r²SCAN+rVV10 gives acetylacetone (enol) adsorbed on fluorinated hexagonal La2O3(0001), with 15.0 F per nm² (non-dissociative adsorption, θ = 0.83 nm⁻²) (remark: one of several forms of this termination; the surface is metastable, as it has a lower form) a shortest adsorbate–surface O–La distance of 2.57 Å, a largest O-H bond length change upon adsorption of -0.031 Å and a largest C-O bond length change upon adsorption of 0.015 Å.